harmonic transition-state theory on RPBE//rev-vdW-DF2 gives the reaction Ru(EtCp)(dmpd)* → Ru(EtCp)* + dmpd* on Ru(0001) precovered with 10.1 H per nm² (1.59 nm² cell, dmpd: 2,4-dimethylpentadienyl) (remark: the search may have missed a lower arrangement of the layer; any barrier to entering the layer is left out; only an estimate, as no saddle converged; may be too fast, as any rise to the separated fragments isn't counted; further bonds break past the saddle) a log10 of the reaction probability per collision from the gas (300 °C, if the layer doesn't block it) of -19.6.
DFT-r2SCAN gives tetragonal (P42/nmc) ZrO2 with S on 6.25% of the anion sites (stress-free, Zr32O60S4 cell) (remark: not checked against measurements; the tetragonal cell is distorted, and is tetragonal only on average) a mean optical permittivity of 5.34.
r2SCAN+rVV10 gives the reaction H* + H* → H2(g) (recombinative desorption) at two neighbouring top atoms (B-H and Ga-H) on H-covered GaN(0001) (H on three top atoms in four, 1.05 nm² cell) (remark: not checked against measurements) a reaction energy (to the separated products) of 1.83 eV, a reaction energy (to the adsorbed products, before desorption) of 1.72 eV and a desorption energy of the gaseous product of 0.11 eV.
LAK on r2SCAN geometries predicts that an In atom (with a share of the trapped electrons; neighbours O at 2.21, 2.24, 2.30, 2.47 and 2.63 Å; nearest metal Zn at 2.73 Å; 3.31 Å from the defect) at interstitial H (charge -1; as a hydroxyl; nearest metals Ga at 2.3 Å, Ga at 2.8 Å, In at 2.9 Å, Zn at 2.9 Å and In at 3.3 Å) in amorphous In-Ga-Zn-O (In:Ga:Zn = 2:2:1) (remark: such values missed their lab check, which had only other elements; a learned potential made the glass; metals trap two of the electrons, and in HSE06 such forms are almost never as stable as charge +1; includes a lasting rearrangement of the glass) has a quadrupole coupling C_Q of ¹¹⁵In of -328 MHz and a field-gradient asymmetry η of 0.28.
r2SCAN+rVV10 predicts that a C atom (bonded to 2 H, C and Zn, and to Hf of the surface) of intact adsorbed ZnEt2 on clean (-111)-oriented monoclinic HfO<sub>2</sub> surface (at a coverage of 0.76/nm²) has a bond length C-H of 1.10 Å, a bond length C-C of 1.53 Å, a bond length C-Zn of 2.03 Å, a bond length C-Hf (to the surface) of 2.76 Å and a height above the adsorbate-free surface's top heavy atom of 1.8 Å.
LAK + Boltzmann transport with a constant mean free path predicts that Pd<sub>5</sub>SeTl (No. 123) (r2SCAN-relaxed structure) (remark: not checked against measurements) has a transverse orbital magnetoresistance Δρ/ρ (averaged over three axes, with field times mean free path at 100 T nm) of 1.4 %, a transverse orbital magnetoresistance Δρ/ρ (averaged over three axes, with field times mean free path at 1000 T nm) of 41 %, a longitudinal orbital magnetoresistance Δρ/ρ (averaged over three axes, with field times mean free path at 100 T nm) of 0.65 % and a longitudinal orbital magnetoresistance Δρ/ρ (averaged over three axes, with field times mean free path at 1000 T nm) of 16 %.
PBE0-D3(BJ)//ωB97X-D3(BJ) predicts that neutral loss of SiH<sub>3</sub> on electron ionization of gaseous Rh(SiH<sub>3</sub>)(CO) (products: Rh(CO)⁺ + SiH<sub>3</sub> + 2 e⁻) (remark: not checked against measurements) has a thermochemical threshold energy at 0 K of 10.61 eV.
r2SCAN+rVV10//rev-vdW-DF2 gives the reaction Ti(CH3CH(CH3)OH)(CH3CH(CH3)O)2(NH)* → Ti(CH3CH(CH3)O)2(NH)* + CH3CH(CH3)OH* on N/Ti-terminated TiN(100) (remark: this method puts whole depositions too far uphill) a reaction energy (each species adsorbed separately) of 0.50 eV.
ωB97M-V//PBE0-D3(BJ) predicts that the gas-phase reaction [Ba(NEtMe)2]2 → 2 Ba(NEtMe)2 (remark: not checked against measurements) has a dissociation enthalpy at 298 K of 220.1 kJ/mol, a Gibbs energy of reaction at 298 K and 1 bar of 156 kJ/mol, a Gibbs energy of reaction at 500 K and 1 bar of 111 kJ/mol and a Gibbs energy of reaction at 700 K and 1 bar of 67 kJ/mol.
ωB97X-D3(BJ) predicts that gaseous AlMe2(dmp)⁺ (doublet, cation of: (3-dimethylaminopropyl)dimethylaluminium) has a largest C-Al-N angle of 112 degrees.
ωB97M-V/SMD//B3LYP-D4 predicts that the first intermediate of Si-N bond cleavage by OH⁻ in the silicon nitride cluster model Si(NH<sub>2</sub>)<sub>2</sub>(OH)-NHSiH<sub>3</sub> in aqueous solution (3 further explicit waters, etchant at 1 mol/L, associative path; at this point: adduct) has a Si-N Wiberg bond order (bond to the leaving group) of 0.70, an intrinsic atomic orbital charge on the central Si of 1.74 e and an intrinsic atomic orbital charge on the leaving N of -1.18 e.
HSE06 on r2SCAN geometries predicts that an In atom (bonded to 6 O at 2.07 to 2.31 Å) in amorphous In-Ga-Zn oxide (In:Ga:Zn = 2:1:1) (defect-free, quenched sample 3) (remark: such values missed their lab check, which had only other elements; a learned potential made the glass) has a quadrupole coupling C_Q of ¹¹⁵In of -231 MHz.
r2SCAN+rVV10 gives a freestanding (111)-oriented monoclinic ZrO<sub>2</sub> (P21/c) thin film with a thickness of 3 cation layers (pristine surfaces, 2D lattice optimized, areas of the initial as-cut cell) (remark: not checked against measurements) an effective coordination number in cation layer 1 (counted from the surface, mean of both faces) of 5.6 and an effective coordination number in cation layer 2 (counted from the surface, mean of both faces) of 6.6.
PBEsol on rescaled r2SCAN geometries predicts that a free-standing 0.69 nm thick (11-20) film of Os (P63/mmc) (5 atomic layers) has a density of states at the Fermi level of 1.26 states/(eV atom).
harmonic transition-state theory on r2SCAN+rVV10//rev-vdW-DF2 predicts that the reaction MoO2Cl2* + H* → MoO2Cl* + HCl* on Si-terminated tetragonal MoSi2(112) (remark: the same calculation in rev-vdW-DF2 missed its lab check on barriers; a lower path, on which other bonds change too, may exist; only an estimate, as no saddle converged) has a log10 of the forward rate constant in s⁻¹ (200 °C, per site at unit coverages) of -8.6, a log10 of the forward rate constant in s⁻¹ (300 °C, per site at unit coverages) of -4.7 and a log10 of the forward rate constant in s⁻¹ (400 °C, per site at unit coverages) of -2.0.
r2SCAN+rVV10 on r2SCAN geometries predicts that cleavage along the (01-12) plane of beryllium (Be) (No. 194) (fracture between atomic planes initially 0.44 Å apart, faces reconstructed with lateral cell size 2.26 × 10.60 Å) (remark: not checked against measurements) has a relaxed work of separation (both faces together, for the lowest structure found in r2SCAN) of 4.76 J/m².
HSE06 on r2SCAN geometries predicts that an extra Ru atom in amorphous ZrO2 (charge +2, mean over cells) (remark: not checked against measurements; a learned potential made the glass; an electronic state is unsure; a lower path may be missing) has a barrier to migrate 10 Å from its lowest site of 3.80 eV.
RPBE//r2SCAN+rVV10 gives the etch step (*Si)3SiBr + HF(g) → (*Si)2SiBrF + *SiH (HF breaking the Si-Si back bond) on Si(111), with one H on each top Si atom (1.15 nm² cell) (remark: not checked against measurements) an adsorption energy before reaction (negative if bound) of -0.06 eV.
DFT-r2SCAN gives an O atom (bonded to 1 Ga and 2 Zn; 2.86 Å from the defect) at an O vacancy holding one H (charge +1; as H on metal; the missing O was bonded to 4 Zn; nearest metals Zn at 1.8 Å, Zn at 2.0 Å, Zn at 2.5 Å, Zn at 3.0 Å and Ga at 3.0 Å) in amorphous Ga-Zn oxide (Ga:Zn = 1:2) (remark: such values missed their lab check; a learned potential made the glass) a quadrupole coupling C_Q of ¹⁷O of 5.30 MHz and a field-gradient asymmetry η of 0.29.
DFT-HSE06 gives a Li–C defect pair (Li<sub>Al</sub>–C<sub>N</sub>) in aluminum nitride (AlN) (most stable geometry for each charge state) (remark: the pair may not be bound; not checked against measurements) a lowest principal value of the elastic dipole (positive if it expands the crystal) (charge -3, Fermi level at the valence band top) of -10.9 eV, a middle principal value of the elastic dipole (positive if it expands the crystal) (charge -3, Fermi level at the valence band top) of 27.6 eV and a highest principal value of the elastic dipole (positive if it expands the crystal) (charge -3, Fermi level at the valence band top) of 27.6 eV.
r2SCAN + Landauer transport predicts that the [1-10] symmetric tilt grain boundary Σ17(223) of fcc copper (remark: this method missed its lab check) has a specific resistance of 0.138 fΩ m², a mean electron reflection probability of 13.3 % and a Landauer conductance per area of 0.9683 ×10¹⁵ S/m².
DD-r2SCAN gives a Te dopant on an O site (Te<sub>O</sub>) in β-gallium oxide (No. 12) (3-coordinate O site, mean O–Ga bond length 1.91 Å, spin-only moments 0 μB (charge +6) and 1 μB (charge +5), charge +6 in a higher-lying local minimum) (remark: it has rearranged away from the named sites; the same atoms are lower as another defect; one charge is never the lowest (negative U); an unsure charge correction; such values missed their lab check) an emission width at 0 K (electron capture at charge +6) of 0.53 eV.
r2SCAN+rVV10 predicts that tetragonal (P42/nmc) Hf0.5Zr0.5O2 with Al on 6.25% of the cation sites and compensating vacancies on 1.56% of the O sites (clamped to the polar phase's (001) plane at -1% biaxial strain, in its own lowest orientation, one quasi-random Hf15Zr15Al2O63 cell) has a volume per cation site of 32.70 Å³ and a mean in-plane stress (positive if tensile) of -4.0 GPa.
DFT (LDA) gives polar orthorhombic (Pca21) ZrO2 with Ga on 6.25% of the cation sites and Nb on 6.25% of the cation sites (stress-free, one quasi-random Zr28Ga2Nb2O64 cell, single domain, axis 1 the long one and 3 along the polarization as counted from fluorite) (remark: not checked against measurements) a piezoelectric constant e33 of -1.92 C/m², a piezoelectric constant e31 of -1.79 C/m², a piezoelectric constant e32 of -2.00 C/m², a piezoelectric constant e15 of -0.25 C/m² and a piezoelectric constant e24 of 0.93 C/m².
DD-r2SCAN gives Pt on Hf's site in HfZrO4 (Pc) (net spin 1 μB at charge -5 and 0 μB at charge -6) (remark: it has rearranged away from the named sites; one charge is never the lowest (negative U); an unsure charge correction; such values missed their lab check) an emission width at 0 K (electron capture at charge -5) of 0.48 eV.
RPBE//r2SCAN+rVV10 predicts that the reaction Mn* + 2 Cl* + 2 Hhfac(g) → Mn vacancy + Mn(hfac)2(g) + 2 HCl(g) at a top Mn atom (originally bonded to 5 Cl) on MnCl<sub>2</sub> surface with (10-14) orientation (simulation cell with a 1.58 nm² cross-section parallel to the surface) (remark: r2SCAN+rVV10 missed its lab check on which materials etch) has an overall reaction energy per atom removed of 1.03 eV.
DFT-r2SCAN predicts that an O atom (bonded to 3 In and 1 Ga; 3.02 Å from the defect) at an O vacancy holding one H (charge +1; as H on metal; the missing O was bonded to 3 In and 1 Ga; nearest metals In at 2.1 Å, In at 2.4 Å, In at 2.5 Å, Ga at 3.2 Å and Ga at 3.4 Å) in amorphous InGaO_x (In/Ga = 3/1) (remark: not checked against measurements; a learned potential made the glass; includes a lasting rearrangement of the glass; without the cell's charged background, about 0.2 eV higher per unit of positive charge; with the core hole its sign may differ) has an initial-state O 1s binding-energy shift (relative to its element's mean in the defect-free film) of 0.43 eV and an initial-state O 1s binding-energy shift (relative to the same atom without the defect) of 0.11 eV.
r2SCAN+rVV10 predicts that pyridine adsorbed on Cu native-oxide surrogate, Cu<sub>2</sub>O(100) with 5.6 bridging OH per square nanometer (cell footprint 1.43 nm²) (remark: not checked against measurements) has a molecular adsorption energy (negative if bound) of -0.77 eV.
r2SCAN+rVV10 predicts that the short-circuited RuO<sub>2</sub>(100)/Pca2_1-ZrO<sub>2</sub>(001)/RuO<sub>2</sub>(100) heterostructure with each electrode terminated by its O plane (8 cation planes thick, rutile RuO2 strained to fit the film, abrupt single-domain model, polarization counted from cubic fluorite, polarity named as it started) (remark: the same calculation in HSE06 missed its lab check; the film's middle turned into the tetragonal phase; an electrode reconstructed; sensitive to spin) has an electron barrier (interface that the polarization points away from) of 2.75 eV, an electron barrier (interface that the polarization points toward) of 2.81 eV, a hole barrier (interface that the polarization points away from) of 1.88 eV and a hole barrier (interface that the polarization points toward) of 1.82 eV.
DFT-r2SCAN predicts that a Ga atom (bonded to 4 O; 3.65 Å from the defect) at an O vacancy holding one H (charge -1; as H on metal; the missing O was bonded to 2 In, 1 Ga and 1 Zn; nearest metals In at 1.9 Å, Ga at 1.9 Å, Zn at 2.0 Å, In at 2.7 Å and Ga at 3.6 Å) in a-InGaZnO<sub>4</sub> (cooling rate 270 K/ps) (remark: such values missed their lab check; a learned potential made the glass; it may ionize in a larger cell; metals trap two of the electrons, and in HSE06 such forms are almost never as stable as charge +1) has a quadrupole coupling C_Q of ⁷¹Ga of -15.1 MHz and a field-gradient asymmetry η of 0.21.
PBE0-D3(BJ)//ωB97X-D3(BJ) gives the reaction CF<sub>2</sub>BrCF<sub>2</sub>Br(g) + e⁻ → CF<sub>2</sub>Br⁺(g) + CF<sub>2</sub>Br(g) + 2e⁻ (parent molecule: 1,2-dibromotetrafluoroethane) a thermochemical threshold energy at 0 K of 11.89 eV.
DFT-HSE06 gives a Si dopant on a Cd site (Si<sub>Cd</sub>) in wurtzite cadmium selenide (remark: this charge state isn't settled) a distance from the Si atom to its nearest neighbour, Se (charge +2) of 2.31 Å and a displacement of the Si atom from the lattice site (charge +2) of 0.01 Å.